Compound & Space group & Theory & CIELAB lightness L* & CIELAB a* (+ red, − green) & b* value & Chroma in the CIE L*a*b* colour space \\
\hline
Ta$_{3}$MnB$_{7}$ & Cmcm & r²SCAN & 81 & 0.00 & 4 & 4 \\
BaRhAl9 & P63/mmc & r²SCAN & 84 & 1 & 0.00 & 1 \\